First-principles data

* gaseous W(C6H6), name: (benzene)tungsten: ωB97M-V//ωB97X-D3(BJ) (remark: a ground state's spin is unsure) W 6s contribution to the orbital from which the electron is removed in vertical ionisation 83 %, weight of the vertical-ionisation hole orbital outside the span of the occupied free-atom shells 11 %, root-mean-square radius of the orbital emptied on vertical ionisation 2.0 Å